Calculated properties

C2H9N11O8 in C2/c, no. 15 (at 1 GPa) was studied in r2SCAN+D3(BJ), where its minimum optical phonon frequency ω_min at the Γ point (imaginary modes negative) equals 42.94 1/cm.